Computed values

ordered GaAs0.8Sb0.2 [No. 8]; PET-OMAD-S+D3(BJ) (machine-learned potential) (remark: without LO-TO splitting); highest optical phonon frequency at Γ: 267 cm⁻¹
Pt2HfSe6 [No. 12]; PBE+D3(BJ) (remark: without LO-TO splitting); highest optical phonon frequency at Γ: 230 cm⁻¹
HfWO4 [Cmmm]; CHGNet 0.3.0 (machine-learned potential) (remark: doubtful: it relaxed to a cell whose proportions differ from the given one's by over 8%; without LO-TO splitting); highest optical phonon frequency at Γ: 632 cm⁻¹
ordered LiTa0.5Nb0.5O3 [No. 148]; DFT-PBE (remark: without LO-TO splitting); highest optical phonon frequency at Γ: 868 cm⁻¹
Ni2Pd4Si3 [No. 38]; MACE-MPA-0 (machine-learned potential) (remark: without LO-TO splitting); highest optical phonon frequency at Γ: 368 cm⁻¹
Cu2Co [No. 225]; MACE-MPA-0 (machine-learned potential) (remark: without LO-TO splitting); highest optical phonon frequency at Γ: 227 cm⁻¹
YLaGeI2 [No. 160]; PBE+D3(BJ) (remark: without LO-TO splitting); highest optical phonon frequency at Γ: 200 cm⁻¹
SnNiAg2 [No. 129]; DFT-PBEsol (remark: without LO-TO splitting); highest optical phonon frequency at Γ: 202 cm⁻¹
HfIrSi2 [Pmn21]; SevenNet-0 (machine-learned potential) (remark: without LO-TO splitting); highest optical phonon frequency at Γ: 328 cm⁻¹
PdLi2H4 [No. 139]; DFT (LDA) (remark: without LO-TO splitting); highest optical phonon frequency at Γ: 1918 cm⁻¹
ordered Ga0.2Al0.8P [No. 119]; MACE-MPA-0 (machine-learned potential) (remark: without LO-TO splitting); highest optical phonon frequency at Γ: 456 cm⁻¹
Ga2Al3As4Sb [R3m]; PET-OMat-S (machine-learned potential) (remark: without LO-TO splitting); highest optical phonon frequency at Γ: 360 cm⁻¹
InGa5As6 [P31m]; SevenNet-l3i5 (machine-learned potential) (remark: without LO-TO splitting); highest optical phonon frequency at Γ: 228 cm⁻¹
Na4SbVAs4 [I222]; PET-MAD-S 1.6 (machine-learned potential) (remark: without LO-TO splitting); highest optical phonon frequency at Γ: 340 cm⁻¹
Al4TaTi [No. 38]; MACE-MPA-0 (machine-learned potential) (remark: without LO-TO splitting); highest optical phonon frequency at Γ: 343 cm⁻¹
ordered Ga1.5Al0.5AsBi [No. 8]; PET-MAD-S 1.6+D3(BJ) (machine-learned potential) (remark: without LO-TO splitting); highest optical phonon frequency at Γ: 343 cm⁻¹
Pt2Ni3Cu [P2/m]; EAM (force field) (remark: without LO-TO splitting); highest optical phonon frequency at Γ: 274 cm⁻¹
ordered Cd0.2Zn0.8S [No. 160]; DFT-PBEsol (remark: without LO-TO splitting); highest optical phonon frequency at Γ: 344 cm⁻¹
CoMgF4 [No. 65]; PET-OMat-S (machine-learned potential) (remark: without LO-TO splitting); highest optical phonon frequency at Γ: 487 cm⁻¹
ordered W0.5Mo0.5SeTe [No. 31]; PET-MAD-S 1.6+D3(BJ) (machine-learned potential) (remark: without LO-TO splitting); highest optical phonon frequency at Γ: 290 cm⁻¹
PdTiSi2 [No. 26]; PET-OMAD-S (machine-learned potential) (remark: without LO-TO splitting); highest optical phonon frequency at Γ: 434 cm⁻¹
NbTa2C3 [No. 164]; PET-OMAD-S (machine-learned potential) (remark: without LO-TO splitting); highest optical phonon frequency at Γ: 682 cm⁻¹
Zn3CuNi2 [No. 123]; DFT-PBEsol (remark: without LO-TO splitting); highest optical phonon frequency at Γ: 261 cm⁻¹
MnFe2Co [P4mm]; DFT-PBE (remark: without LO-TO splitting); highest optical phonon frequency at Γ: 291 cm⁻¹
ordered ZnSe0.5Te0.5 [No. 31]; MACE-MPA-0 (machine-learned potential) (remark: without LO-TO splitting); highest optical phonon frequency at Γ: 192 cm⁻¹
ZnCd2SeTe2 [No. 44]; Stillinger-Weber (force field) (remark: without LO-TO splitting); highest optical phonon frequency at Γ: 290 cm⁻¹
TlCsClI [No. 99]; PET-OMat-S+D3(BJ) (machine-learned potential) (remark: without LO-TO splitting); highest optical phonon frequency at Γ: 111 cm⁻¹
SnPbSSe [No. 156]; PET-OMAD-S (machine-learned potential) (remark: without LO-TO splitting); highest optical phonon frequency at Γ: 197 cm⁻¹
Ti2ZrN3 [No. 71]; PET-MAD-S 1.6 (machine-learned potential) (remark: without LO-TO splitting); highest optical phonon frequency at Γ: 553 cm⁻¹
Zr2HfCN2 [No. 164]; PET-OMat-S (machine-learned potential) (remark: without LO-TO splitting); highest optical phonon frequency at Γ: 589 cm⁻¹
YSc5N6 [C2/m]; PET-OMAD-S (machine-learned potential) (remark: without LO-TO splitting); highest optical phonon frequency at Γ: 615 cm⁻¹
ordered In0.5Ga0.5S0.5Se0.5 [No. 160]; DFT (LDA) (remark: without LO-TO splitting); highest optical phonon frequency at Γ: 311 cm⁻¹